Compound & System & Functional & Conduction band minimum below the vacuum level [eV] \\
\hline
Ge$_{2}$SSe & two-dimensional crystal & DFT-PBEsol & 3.38 \\